With r2SCAN meta-GGA, we obtain for the Na<sub>3</sub>YI<sub>2</sub>Br<sub>4</sub> (0 1 0) surface [P2<sub>1</sub>/c] an ionization energy of 6.87 eV.

With r2SCAN+rVV10, we obtain for the Pd-Bi compound PdBi<sub>2</sub> [Pa-3] an average formation energy E<sub>f</sub> for a vacancy set of 1.53 eV.

With r2SCAN meta-GGA, we obtain for a (4 1 0) slab of molybdenum boride MoB [Pnma] (slab: large) an E<sub>ads</sub>(F) from r2SCAN of -0.69 eV.

Calculations on ZnAl<sub>2</sub>GeP<sub>4</sub> [I-4] with r2SCAN meta-GGA yield a ρ<sub>calc</sub> of 3.24 g cm⁻³, a signed distance to the hull of all other phases (positive above) of 14 meV/atom and an atomisation energy per atom of 3.76 eV/atom.

Calculations on the strontium nitride SrN<sub>2</sub> [I4/mmm] with r2SCAN+rVV10 yield a weighted surface energy of the Wulff shape of 0.64 J m-2, a largest {hkl} Wulff area fraction of 72 %, an equilibrium morphology flatness of 1, an elongation of the Wulff polyhedron of 1.28 and a 5 nm particle formation energy of -0.640 eV/atom.

Calculations on Ta3MoS8 [Cm] with r2SCAN+rVV10 yield a net magnetization of 0.00 μB/atom.

With r2SCAN meta-GGA, we obtain for the Y-Co-Al compound Y<sub>12</sub>Co<sub>5</sub>Al [Immm] a net magnetization of 0.00 μB/atom.

With r2SCAN meta-GGA, we obtain for the strontium oxide SrO [P-3m1] a ρ<sub>calc</sub> of 5.02 g cm⁻³, a signed distance to the hull of all other phases (positive above) of 20 meV/atom and an atomisation energy per atom of 5.27 eV/atom. In the lab, SrO (Fm-3m) shows a cohesive energy of 1002 kJ/mol (atomization energy of the solid, per formula unit). In the lab, SrO (cubic, Fm-3m) shows a density of 5.1 g/cm³ (298 K).

Calculations on the calcium molybdenum oxide Ca<sub>9</sub>Mo<sub>2</sub>O<sub>9</sub> [I4/mmm] with r2SCAN meta-GGA yield an E<sub>f</sub> of -2.79 eV/atom.

With r2SCAN+rVV10, we obtain for InSb<sub>2</sub>Se<sub>6</sub> [P-31m] an E<sub>f</sub> of -0.30 eV/atom.

With DFT (PBEsol), we obtain for the (111) surface of ZrIn [Cmcm] a surface energy of 1.30 J m-2.

Calculations on CsRb<sub>5</sub>BaBi<sub>4</sub>Zr<sub>4</sub>O<sub>18</sub> [P2/m] with r2SCAN meta-GGA yield a ρ<sub>calc</sub> of 5.92 g cm⁻³, a signed distance to the hull of all other phases (positive above) of 92 meV/atom and an atomisation energy per atom of 5.05 eV/atom.

With r2SCAN meta-GGA, we obtain for Hf<sub>3</sub>SbN<sub>2</sub> [P6<sub>3</sub>/mmc] a G of 56 GPa and a Young modulus of 153 GPa.

With HSE06 hybrid DFT, we obtain for the tin oxide SnO<sub>2</sub> [Pbcn] an E<sub>f</sub> of -1.67 eV/atom. Measurements on SnO2 (tetragonal, P42/mnm) find a formation enthalpy of -581 kJ/mol (293 K).

Calculations on beta-Tl<sub>2</sub>TeO<sub>3</sub> with r2SCAN meta-GGA yield an E<sub>f</sub> of -1.00 eV/atom.

With r2SCAN+rVV10, we obtain for KNaIr<sub>4</sub>Zn<sub>2</sub>Ge<sub>4</sub> [P4mm] a bulk modulus B<sub>0</sub> of 54 GPa.

Calculations on the barium tantalum carbide BaTa<sub>8</sub>C<sub>8</sub> [P-42m] with r2SCAN meta-GGA yield an E<sub>f</sub> of -0.49 eV/atom.

Calculations on the cesium potassium tin chloride CsK<sub>3</sub>Sn<sub>2</sub>Cl<sub>8</sub> [P1] with r2SCAN+rVV10 yield a V/N of 30.1 Å^3/atom.

With r2SCAN+rVV10, we obtain for a (2 1 0) slab of sodium silver arsenide Na<sub>2</sub>AgAs [Pnma] a surface energy of 0.56 J m-2.

Calculations on the neodymium beryllium aluminum sulfide Nd<sub>3</sub>BeAlS<sub>7</sub> [P6<sub>3</sub>] with r2SCAN meta-GGA yield a ρ<sub>calc</sub> of 4.32 g cm⁻³ and a signed distance to the hull of all other phases (positive above) of 1 meV/atom.

With r2SCAN meta-GGA, we obtain for Ca<sub>12</sub>Hf<sub>5</sub>GeO<sub>24</sub> [P2/m] an E<sub>f</sub> of -3.38 eV/atom.

With vdW-DF3-opt2, we obtain for RbPb<sub>2</sub>I<sub>2</sub>Br<sub>3</sub> [I-42m] an E<sub>f</sub> of -1.04 eV/atom.

Calculations on HgCd3S4 [P-43m] with r2SCAN+rVV10 yield an E<sub>f</sub> of -0.64 eV/atom.

Calculations on the rhodium boride RhB<sub>8</sub> [P-3m1] with r2SCAN meta-GGA yield a ρ<sub>calc</sub> of 4.64 g cm⁻³, a signed distance to the hull of all other phases (positive above) of 224 meV/atom, an atomisation energy per atom of 5.98 eV/atom and a N(E<sub>F</sub>) of 0.19 per eV per atom.